r2SCAN gives CuInSnS₄ thiospinel (Imma, No. 74) a vibrational free energy at 50 K of 36 meV atom⁻¹, a vibrational free energy at 100 K of 33 meV atom⁻¹, a vibrational free energy at 200 K of 16 meV atom⁻¹, a vibrational free energy at 298 K of -12 meV atom⁻¹, a vibrational free energy at 600 K of -137 meV atom⁻¹ and a vibrational free energy at 1000 K of -363 meV atom⁻¹.

r2SCAN predicts that Ca₃SnS₄ (P4/mmm, No. 123) (remark: has imaginary modes; without LO-TO splitting) has a highest optical phonon frequency at Γ of 273 cm⁻¹.

r2SCAN + spin-orbit coupling gives β-PbO₂ (P4₂/mnm, No. 136) (remark: The undoped crystal's own electrons and holes change the coefficient by 10 μV/K or more up to 10²⁰ per cm³ at 300 K, up to 10²¹ at 600 K and up to 10²¹ at 900 K, and the second set's often at heavier doping and lower temperature too. Those values, of which some even have their sign reversed, hang on the overlap, and on giving electrons and holes the same relaxation time. r2SCAN can close a real gap. HSE06 gives these bands a gap of 0.07 eV) an intrinsic Seebeck coefficient at 300 K with DOS scattering of -165 μV/K, an intrinsic Seebeck coefficient at 600 K with DOS scattering of -98 μV/K and an intrinsic Seebeck coefficient at 900 K with DOS scattering of -66 μV/K.

r2SCAN gives α-PbO2-type GeO₂ (temperature: 600 K) a frequency ω at which the normalized cumulative κL of 100 nm grains reaches 50% of 149 cm⁻¹ and a frequency ω at which the normalized cumulative κL of 100 nm grains reaches 90% of 418 cm⁻¹.

r2SCAN+rVV10 predicts that Y₃In₃HfSe₈ (R3̄m, No. 166) has a u_rms of Y along c at 298 K of 0.116 Å, an rms displacement of Y perpendicular to c at 298 K of 0.088 Å, a u_rms of In along c at 298 K of 0.177 Å, an rms displacement of In perpendicular to c at 298 K of 0.162 Å, a u_rms of Hf along c at 298 K of 0.103 Å and an rms displacement of Hf perpendicular to c at 298 K of 0.090 Å.

r2SCAN gives CaSc₂O₄ (Pnma, No. 62) a thermal pressure slope ∂Pth/∂T along a at 300 K of 4.5 MPa/K, a thermal pressure coefficient along the b axis at 300 K of 4.8 MPa/K and a thermal pressure coefficient along the c axis at 300 K of 4.5 MPa/K.

r2SCAN + spin-orbit coupling gives conduction electrons in BaCuP (P6₃/mmc, No. 194) (remark: The undoped crystal's own electrons and holes change the coefficient by 10 μV/K or more up to 10²⁰ per cm³ at 300 K, up to 10²¹ at 600 K and up to 10²¹ at 900 K, and the second set's often at heavier doping and lower temperature too. Those values, of which some even have their sign reversed, hang on the overlap, and on giving electrons and holes the same relaxation time. r2SCAN can close a real gap. HSE06 gives these bands no gap) a largest ratio of power factor to scattering time at 300 K of 1.8 ×10¹⁰ W/(m K² s), a largest ratio of power factor to scattering time at 600 K of 6.2 ×10¹⁰ W/(m K² s) and a largest ratio of power factor to scattering time at 900 K of 11 ×10¹⁰ W/(m K² s).

r2SCAN gives ZnSc₂GeO₆ (R3, No. 146) a volume of 10.8 A^3/atom.